First-principles data

* La6RhCo (R-3), Ni substituting for Rh, 1 in 4: SOGGA substitution energy 1.0 eV
* ordered CdS$_{0.5}$Se$_{0.5}$ (Pmm2, no. 25), substitutional Te on the S site (Te$_\text{S}$) (site 2 of 2), 1/6 substitution: MACE-MPA-0 (machine-learned potential) substitution energy 0.4 eV
* B11 AuTi (P4/nmm, no. 129), substitutional Fe on the Ti site (Fe$_\text{Ti}$), 1/16 substitution: DFT-r2SCAN substitution energy 1.5 eV
* Al$_2$Zr$_3$HfC$_2$ (P3m1, no. 156), substitutional Ge on the C site (Ge$_\text{C}$) (next to 6 Zr), 1/8 substitution: DFT-HSE06 (remark: doubtful: it includes the strain energy of another functional's geometry) substitution energy 3.2 eV